First-principles data

* (01-18)-oriented NaSn2As2 surface [R-3m]: r2SCAN+rVV10 work function 4.41 eV